[HSE06 hybrid DFT] ZnGaInO4 (space group #10), complex of a Ga vacancy and a H interstitial, cation-ordered structure, total magnetic moment 1 μB for q = +1 and 0 μB for q = 0 (remark: one charge is never the lowest (negative U); the carrier changes its orbital on the way; from an extrapolated curve; such barriers missed their lab check, and real ones can be far lower): classical barrier to hole trapping by the defect in charge state 0, from configuration-coordinate curves = 0.00 eV
[DD-r²SCAN] diamond cubic Si (space group #227), complex of substitutional Au and substitutional In, N↑ − N↓ equivalent to 1 μB at q = -1 and 0 μB at q = -2 (remark: such barriers missed their lab check, and real ones can be far lower): ΔEb for electron capture, q = -1 (classical, from potential energy curves along the configuration coordinate) = 0.01 eV, Marcus barrier for electron capture in charge state -1 = 0.01 eV, ΔEb for h⁺ capture (Marcus), initial charge state -2 = 1.87 eV
[HISS] beta-Si3N4 (space group P63/m), Sb on Si's site, net spin 1 μB at charge 0 and 0 μB at charge -1, in a metastable form at charge -1 (remark: one charge is never the lowest (negative U); such barriers missed their lab check, and real ones can be far lower): ΔEb for electron capture, q = 0 (classical, from potential energy curves along the configuration coordinate) = 0.37 eV, Marcus barrier for electron capture in charge state 0 = 0.27 eV, ΔEb for h⁺ capture (Marcus), initial charge state -1 = 1.95 eV
[DD-r²SCAN] 4H-SiC (space group #186), Mg at the Si position, Si_k site, net magnetic moment 1 μB when the charge is -1 and 0 μB when it is -2 (remark: from an extrapolated curve; such barriers missed their lab check, and real ones can be far lower): classical barrier to hole trapping by the defect in charge state -2, from configuration-coordinate curves = 0.88 eV
[r2SCAN meta-GGA] monoclinic HfO2 (space group P21/c), P on O's site, on the O site with 3 Hf neighbours at a mean 2.08 Å, net spin 0 μB at charge +1 and 1 μB at charge 0 (remark: it has rearranged away from the named sites; a lower electronic state was found; one charge is never the lowest (negative U); the carrier changes its orbital on the way; from an extrapolated curve; such barriers missed their lab check, and real ones can be far lower): ΔEb for electron capture, q = +1 (classical, from potential energy curves along the configuration coordinate) = 0.00 eV
[HISS] wurtzite GaN (space group P63mc), interstitial Mo, net spin 2 μB at charge +4 and 3 μB at charge +3, in a metastable form at charge +4 (remark: an unsure charge correction; the carrier changes its orbital on the way; from an extrapolated curve; such barriers missed their lab check, and real ones can be far lower): classical barrier to hole trapping by the defect in charge state +3, from configuration-coordinate curves = 0.04 eV
[DD-r²SCAN] wurtzite AlN (space group P63mc), vacancy of Al, net spin 1 μB at charge -2 and 0 μB at charge -3, in a metastable form at charge -2 (remark: such barriers missed their lab check, and real ones can be far lower): ΔEb for electron capture, q = -2 (classical, from potential energy curves along the configuration coordinate) = 1.60 eV, Marcus barrier for electron capture in charge state -2 = 1.69 eV, ΔEb for h⁺ capture (Marcus), initial charge state -3 = 1.87 eV
[r2SCAN meta-GGA] β-Ga2O3 (space group C2/m), vacancy of O, on the O site with 3 Ga neighbours at a mean 1.91 Å, net spin 0 μB at charge +2 and 1 μB at charge +1, in a metastable form at charge +2 (remark: one charge is never the lowest (negative U); one vibration describes it poorly; the host also self-traps holes; such barriers missed their lab check, and real ones can be far lower): classical barrier to hole trapping by the defect in charge state +1, from configuration-coordinate curves = 0.07 eV